At the r2SCAN+rVV10 level, Nb3SbS6 in Amm2 shows a V/N of 21.3 Å^3/atom.
According to r2SCAN meta-GGA, NaCrTe2 in P63mc has a V/N of 26.4 Å^3/atom.